First-principles data

Cs2Ba3I8 in C2/m, No. 12 by r2SCAN+rVV10 -> ΔEf -1.92 eV/atom